1. intermetallic TaPd3 [P63/mmc], (10-10) facet, 14.2 Å film: DFT-r2SCAN ⟨d_NN⟩ 2.684 Å, slab thickness between the outermost nuclei 12.66 Å, shortest interatomic distance 2.619 Å
2. MoNiB2 (molybdenum nickel boride) [Pnma], (001) facet, 8.9 Å film: DFT-r2SCAN ⟨d_NN⟩ 1.982 Å, slab thickness between the outermost nuclei 7.906 Å, shortest interatomic distance 1.794 Å
3. intermetallic LaPdCuSn2 [P21/m], (010) facet, 6.7 Å film: DFT-r2SCAN ⟨d_NN⟩ 2.739 Å, slab thickness between the outermost nuclei 4.895 Å, shortest interatomic distance 2.548 Å
4. Sr2TcO4 (strontium technetium oxide) [I4/mmm], (001) facet, 12.8 Å film: DFT-r2SCAN ⟨d_NN⟩ 2.161 Å, slab thickness between the outermost nuclei 10.69 Å, shortest interatomic distance 1.925 Å